Calculated properties

GAM predicts that BeCdHg2Te4 [I-4] has a formation enthalpy of -0.06 eV atom⁻¹.
r2SCAN+D3(BJ)-ATM predicts that SrTaO3 [P4/mbm] has a formation enthalpy of -3.16 eV atom⁻¹.
MS-PBEl gives ScAg5Si [P4/mmm] a formation enthalpy of 0.01 eV atom⁻¹.
HSE06 hybrid DFT gives MgSn2Se2Te [P3m1] (remark: doubtful: it includes the strain energy of another functional's geometry) a formation enthalpy of -0.60 eV atom⁻¹.
GAM predicts that Mg3Ni5PdSb3 [Imm2] has a formation enthalpy of -0.31 eV atom⁻¹.
SCAN predicts that Ru2GaP [P4/mmm] has a formation enthalpy of -0.41 eV atom⁻¹.
SCAN gives Ta2MoSi6 [C222] (remark: doubtful: it includes the strain energy of another functional's geometry) a formation enthalpy of -0.40 eV atom⁻¹.
OFR2 predicts that MgY2Ag [P4/mmm] has a formation enthalpy of -0.21 eV atom⁻¹.
r2SCAN meta-GGA predicts that HfZrCr2Mo2 [Imm2] has a formation enthalpy of 0.01 eV atom⁻¹.
DFT-LDA predicts that Cd2Zn3S4Te [R3m] has a formation enthalpy of -0.67 eV atom⁻¹.
DFT (PBEsol) gives Sr3TaN3 [Cmcm] a formation enthalpy of -0.99 eV atom⁻¹.
rVV10 predicts that HfMoTi2S8 [P3m1] has a formation enthalpy of -1.29 eV atom⁻¹.
vdW-DF2 gives NiPtO3 [R-3] (remark: doubtful: it includes the strain energy of another functional's geometry) a formation enthalpy of -0.80 eV atom⁻¹.
r2SCAN+rVV10 gives BaSrPdGa [R3m] a formation enthalpy of -0.53 eV atom⁻¹.
HSE06 hybrid DFT gives Cu2SnGaP4 [I-4] (remark: doubtful: it includes the strain energy of another functional's geometry) a formation enthalpy of 0.03 eV atom⁻¹.
AM05 predicts that Ti3HfAl8 [P3m1] (remark: doubtful: it includes the strain energy of another functional's geometry) has a formation enthalpy of -0.36 eV atom⁻¹.
HSE06 hybrid DFT gives La2InGaO6 [R-3] a formation enthalpy of -2.66 eV atom⁻¹.
r2SCAN meta-GGA predicts that Cd4ZnS4Se [R3m] has a formation enthalpy of -0.83 eV atom⁻¹.
r2SCAN meta-GGA gives Y2PtPdP2 [P-6m2] a formation enthalpy of -1.46 eV atom⁻¹.
DFT (PBEsol) gives NaGaGe [P63/mmc] a formation enthalpy of -0.14 eV atom⁻¹.
DFT (PBEsol) gives IrNi7 [Fm-3m] a formation enthalpy of 0.02 eV atom⁻¹.
vdW-DF-cx predicts that PtZn2Cu4 [I4/mmm] has a formation enthalpy of -0.08 eV atom⁻¹.
PET-OMat-S (machine-learned potential) predicts that W8NbMo [P-1] has a formation enthalpy of -0.03 eV atom⁻¹.
PET-OMAD-S (machine-learned potential) predicts that ZrPtPd2 [P4/mmm] has a formation enthalpy of -0.93 eV atom⁻¹.